DFT results

| formula | space group | method | result |
|---|---|---|---|
| monoclinic Ga2Te3 (gallium sesquitelluride) | No. 9 | r2SCAN+rVV10 and r2SCAN | elastic constant C44 17.0 GPa; elastic constant C55 18.0 GPa; elastic constant C66 22.4 GPa; elastic constant C15 6.7 GPa; elastic constant C25 -6.8 GPa; elastic constant C35 -1.8 GPa |
| monoclinic VAs2O7 | No. 4 | r2SCAN+U and HSE06 | elastic constant C44 51.6 GPa; elastic constant C55 32.5 GPa; elastic constant C66 42.7 GPa; elastic constant C15 -26.8 GPa; elastic constant C25 -25.2 GPa; elastic constant C35 -23.4 GPa |
| orthorhombic CH5FO4PSc | No. 19 | r2SCAN+rVV10 and r2SCAN | elastic constant C11 74.3 GPa; elastic constant C12 -1.2 GPa; elastic constant C13 -15.9 GPa; elastic constant C22 61.4 GPa; elastic constant C23 31.7 GPa; elastic constant C33 56.8 GPa |
| orthorhombic KLaSi(CN2)4 | No. 18 | r2SCAN | elastic constant C44 17.2 GPa; elastic constant C55 11.2 GPa; elastic constant C66 33.8 GPa |
| monoclinic NaGdCoWO6 | No. 4 | r2SCAN+U and HSE06 | elastic constant C46 -0.4 GPa |
| SrGeSe2 | Pmc21 | r2SCAN+rVV10 and r2SCAN | elastic constant C11 75.8 GPa; elastic constant C12 36.3 GPa; elastic constant C13 21.7 GPa; elastic constant C22 71.5 GPa; elastic constant C23 21.0 GPa; elastic constant C33 85.2 GPa |
| tetragonal Mn(BH4)2 (manganese(II) borohydride) | No. 118 | r2SCAN and HSE06 | elastic constant C11 36.2 GPa; elastic constant C12 28.5 GPa; elastic constant C13 26.6 GPa; elastic constant C33 47.4 GPa; elastic constant C44 10.6 GPa; elastic constant C66 22.0 GPa |
| monoclinic Ca2VO3(AsO4) | No. 8 | r2SCAN | elastic constant C11 155 GPa; elastic constant C12 52.7 GPa; elastic constant C13 66.4 GPa; elastic constant C22 109 GPa; elastic constant C23 73.7 GPa; elastic constant C33 119 GPa |
| Ag2ZnSnTeS3 | Cm | r2SCAN+rVV10 and r2SCAN | elastic constant C11 90.2 GPa; elastic constant C12 30.1 GPa; elastic constant C13 54.3 GPa; elastic constant C22 89.2 GPa; elastic constant C23 48.0 GPa; elastic constant C33 81.9 GPa |
| Mg2SiO4 | Cmc21 | r2SCAN | elastic constant C11 486 GPa; elastic constant C12 32.8 GPa; elastic constant C13 83.6 GPa; elastic constant C22 360 GPa; elastic constant C23 129 GPa; elastic constant C33 387 GPa |
| Cu2CdSiTeSe3 | Cm | r2SCAN | elastic constant C46 -0.8 GPa |
| monoclinic AgAlP2Se6 | No. 5 | r2SCAN+rVV10 and r2SCAN | elastic constant C11 101 GPa; elastic constant C12 39.1 GPa; elastic constant C13 5.7 GPa; elastic constant C22 102 GPa; elastic constant C23 6.7 GPa; elastic constant C33 33.6 GPa |